First-principles data

Q: What does HSE06 give for Rh₂BaGeP in I4mm?
A: The density of states within about 0.2 eV of the Fermi energy is 0.311 states/eV per atom.

Task: estimate the PBEsol result for a (100)-cut slab of Au₃Mn (~8 Å thick) (remark: doubtful).
Answer: density of states within about 0.2 eV of the Fermi energy 0.555 states/eV per atom

Task: estimate the HSE03+SOC result for a (10-10)-cut slab of SnCo₃Nb₂ (thickness: approx. 9 Å, indexing: ordered cell).
Answer: density of states within about 0.2 eV of the Fermi energy 0.667 states/eV per atom

Q: What does BEEF-vdW give for the (001) Ta₂Cr₂C₃ surface in C2/m (film thickness 9.7 Å)?
A: The density of states within about 0.2 eV of the Fermi energy is 0.553 states/eV per atom, the degree of spin polarisation around EF is -14.70 % and the maximum spin magnetic moment on a single atom is 1.021 Bohr magnetons.

Q: What does HISS+SOC give for a sheet of NbSiSe in P4/nmm (3 layers)?
A: The density of states within about 0.2 eV of the Fermi energy is 0.287 states/eV per atom.

Q: What does HSE06 give for the (100) surface of Ti2NbGe2 in P4/mbm (10.2 Å film)?
A: The density of states within about 0.2 eV of the Fermi energy is 0.559 states/eV per atom.

Q: What does rev-vdW-DF2 give for the (10-10) InAgPd₂Sc₄ surface in R-3m (film thickness 6.8 Å)?
A: The density of states within about 0.2 eV of the Fermi energy is 0.784 states/eV per atom.

Task: estimate the HSE06 result for the (001) NiTa₂Si₂ surface in C2/m (film thickness 8.0 Å).
Answer: density of states within about 0.2 eV of the Fermi energy 0.322 states/eV per atom

Q: What does r2SCAN give for the (100) surface of TiPdAu2 in Pmmn (9.4 Å film)?
A: The density of states within about 0.2 eV of the Fermi energy is 0.736 states/eV per atom.

Task: estimate the HSE06 result for the (10-10) Al₃IrHf₃Si₂ surface in P-62m (film thickness 17.0 Å).
Answer: density of states within about 0.2 eV of the Fermi energy 0.402 states/eV per atom

Task: estimate the r2SCAN result for the (11-20) PdMg₃ surface in P6₃/mmc (film thickness 11.5 Å) (remark: doubtful).
Answer: density of states within about 0.2 eV of the Fermi energy 0.499 states/eV per atom

Q: What does PBEsol give for the (010) Al₇Ga₂W₂ surface in C2/m (film thickness 12.2 Å)?
A: The density of states within about 0.2 eV of the Fermi energy is 0.521 states/eV per atom.

Q: What does PBEsol give for the (110) Ti₃CN₂ surface in Cmcm (film thickness 8.0 Å)?
A: The density of states within about 0.2 eV of the Fermi energy is 0.292 states/eV per atom.

Q: What does PBEsol give for a (100) film of TaNb2W2Mo (about 10 Å thick (on the ordered crystal's own axes), with Al for the outermost Mo)?
A: The density of states within about 0.2 eV of the Fermi energy is 0.966 states/eV per atom.

Task: estimate the vdW-DF-cx result for the (110) Ru₂Ti₃ surface in P4/mmm (film thickness 6.5 Å).
Answer: density of states within about 0.2 eV of the Fermi energy 0.944 states/eV per atom

Q: What does r²SCAN+D3(BJ) give for the (010) ZnCu₅Sc₆ surface in Cmmm (film thickness 13.7 Å)?
A: The density of states within about 0.2 eV of the Fermi energy is 0.786 states/eV per atom.

Task: estimate the LDA result for the (11-20) GaMn₄C₂As surface in P-6m2 (film thickness 5.8 Å).
Answer: density of states within about 0.2 eV of the Fermi energy 0.777 states/eV per atom, degree of spin polarisation around EF -34.05 % and maximum spin magnetic moment on a single atom 2.356 Bohr magnetons

Q: What does HSE06 give for the (010) Al₂IrHf surface in Cmcm (film thickness 4.8 Å)?
A: The density of states within about 0.2 eV of the Fermi energy is 0.774 states/eV per atom.

Task: estimate the optPBE-vdW result for the (001) PtRu₆Ta₅ surface in Immm (film thickness 12.7 Å).
Answer: density of states within about 0.2 eV of the Fermi energy 0.688 states/eV per atom

Task: estimate the WC result for a (100)-cut slab of Ag₃Au₈ (slab thickness ca. 13 Å, Miller indices {510} in the underlying cubic lattice, Hg substitution at the outermost Au positions).
Answer: density of states within about 0.2 eV of the Fermi energy 0.256 states/eV per atom

Task: estimate the BLYP result for the (110) GaIrGe₂ surface in Cmcm (film thickness 7.1 Å).
Answer: density of states within about 0.2 eV of the Fermi energy 0.398 states/eV per atom

Task: estimate the PBEsol result for Ta₃HfC₂As₂ in P3m1.
Answer: density of states within about 0.2 eV of the Fermi energy 0.250 states/eV per atom, Voigt–Reuss–Hill shear modulus 141.2 GPa, isotropic Young's modulus in the Voigt–Reuss–Hill (VRH) scheme 349.9 GPa, elastic constant C11 368.6 GPa, elastic constant C12 121.5 GPa and elastic constant C13 163.6 GPa

Q: What does PBEsol give for the (110) CsCl-type thorium monoantimonide surface (film thickness 16.2 Å)?
A: The density of states within about 0.2 eV of the Fermi energy is 0.976 states/eV per atom.

Q: What does HSE12s give for the (110) NiSc₂Mg surface in P4/mmm (film thickness 4.5 Å)?
A: The density of states within about 0.2 eV of the Fermi energy is 0.849 states/eV per atom.